compound, system, theory, remark, "shortest C-Ir distance (adsorbate C, surface Ir) [Å]", largest Ir-C bond length inside the adsorbate [Å], maximum C–C bond distance in the adsorbate [Å]
Ir(CH2CHCH2)3 adsorbed on the Ir(111) surface precovered with 3.7 × 10^14 NH/cm², 1.61 nm² cell, rev-vdW-DF2, the layer rearranges into a lower form than its reference; the search may have missed a lower arrangement of the layer, 2.15, 2.17, 1.48